First-principles data

compound & symmetry & method & V/N [Å³ per atom] \\
\hline
AlNb2C2 & Immm, no. 71 & HSE06 & 12.2 \\
CsP3 & I4/mcm & r2SCAN+D3(BJ)-ATM & 36.7 \\